formula; symmetry; system; method; remark; result
monoclinic indium disilicate (In₂Si₂O₇); #12; -; DD-RSH-CAM; -; "calculated largest energy gap near the Fermi level 6.637 eV; calculated occupied-unoccupied gap 6.637 eV"
orthorhombic dibarium silicide (Ba₂Si); #62; (001)-oriented surface, 10.0 Å thin film; vdW-DF3-opt1; -; specific surface energy 0.54 J/m2
Mg5Ga4Al4; I4/m; (100) surface, 7.7 Å film; DFT (LDA); doubtful; electronic density of states near the Fermi level (within about 0.2 eV) 0.360 states/eV per atom
tetragonal HfZr₂TiN₄; #119; neutral Hf antisite on the Ti site (Hf_Ti), cell size N_atoms = 32; BEEF-vdW; -; electronic density of states near the Fermi level (within about 0.4 eV) 0.388 states/eV per atom
hexagonal MgYRh; #189; (101̄0)-oriented surface, 6.3 Å thin film; DFT-HSE06; doubtful: it includes the strain energy of another functional's geometry; specific surface energy 1.20 J/m2
tetragonal LaCoPdP₂; #129; (110)-oriented surface, 6.2 Å thin film; TM; -; work function φ 3.86 eV
rhombohedral SrPbSe₂; #166; -; DFT-r2SCAN; -; hole effective mass (harmonic mean over directions) 0.367 m0
rhombohedral Ag₂TcI₆; #148; sheet, thickness of 2 layers; rVV10; doubtful: the average over energy may be far from the value at the Fermi level itself, and can even change the other way; electronic density of states near the Fermi level (within about 0.2 eV) 1.042 states/eV per atom
Sr3IrO6; P21/c; -; r2SCAN+D3(BJ)-ATM; not the ground state; maximum atom-resolved spin moment 1.391 Bohr magnetons
double perovskite Ca₂FeSbO₆; -; neutral Ca vacancy defect (v_Ca), cell size N_atoms = 40; DD-RSH-CAM; "not the ground state; doubtful"; calculated largest energy gap near the Fermi level 2.784 eV
Nb15In; Pm-3m; neutral In-on-Nb antisite (site 3 of 4), 32-atom cell, Nb-rich; SevenNet-0 (machine-learned potential); -; energy of formation 0.10 eV
monoclinic Cu₃SbTe₃Se; #8; -; SG4; doubtful: it includes the strain energy of another functional's geometry; formation energy from the elements -0.02 eV/atom
orthorhombic ZrTaCr₂O₈; #65; S substitutional on O (S_O) (next to 2 Cr and 1 Ta), 1/16 substitution; DFT-PBEsol; doubtful: it relaxed to a cell whose proportions differ from the given one's by over 8%; "electronic density of states near the Fermi level (within about 0.4 eV) 0.258 states/eV per atom; spin polarization near E_F 99.93 %; total magnetic moment per cell 10 Bohr magnetons; maximum atom-resolved spin moment 2.216 Bohr magnetons"
rhombohedral Ti₂Mo₃; #166; -; DFT-PBEsol; -; formation energy from the elements -0.16 eV/atom
monoclinic Ti₂IrO₅; #12; neutral Ti vacancy defect (v_Ti) (site 1 of 2), 48-atom supercell, elemental reference states; PET-OMat-S (machine-learned potential); -; energy of formation 3.01 eV
tetragonal Co₂ZnSi; #123; (110)-oriented surface, 7.6 Å thin film; DFT-r2SCAN; -; "nearest-neighbor distance averaged over all atoms 2.339 Å; height difference between the highest and lowest nuclei in the film 5.920 Å; closest atom–atom distance 2.259 Å"
tetragonal Mg₆LaCu₂; #123; neutral Mg antisite on the La site (Mg_La), cell size N_atoms = 72; DFT-HSE06; -; electronic density of states near the Fermi level (within about 0.4 eV) 0.425 states/eV per atom
monoclinic Li₂NbO₃; #12; -; DFT-HSE06; -; formation energy from the elements -2.43 eV/atom
La6YSe8; I4/mmm; neutral La vacancy, 30-atom cell, from the pure elements; DFT-PBEsol; -; energy of formation 2.54 eV
monoclinic CoAl₂Si₂; #12; (010)-oriented surface, 5.5 Å thin film; DFT-HSE06; doubtful: it includes the strain energy of another functional's geometry; specific surface energy 1.52 J/m2
rhombohedral La₄N₂O; #166; -; DFT-PBEsol; -; "electronic density of states near the Fermi level (within about 0.2 eV) 0.625 states/eV per atom; shear modulus (VRH average) 21.14 GPa; Hill Young's modulus E_H 57.35 GPa; elastic constant C11 141.7 GPa; elastic constant C12 53.55 GPa; elastic constant C13 34.18 GPa"
LaPd4Ge2; P42/mnm; Sn substituting for Ge, 1 in 8; PET-OMat-S (machine-learned potential); -; energy of substitution 0.35 eV
rhombohedral Ga₃AlP₃Sb; #160; (112̄0)-oriented surface, 6.0 Å thin film; DFT-PBEsol; doubtful: the gap is so narrow that the bands may be crossed or inverted; calculated min. direct gap 0.175 eV
cubic Ru₃Pt₅Al₈; #221; -; v2-sregTM; doubtful; "R at 589 nm 46.17 %; index of refraction at 589 nm 2.650; absorption index k at 589 nm 2.524"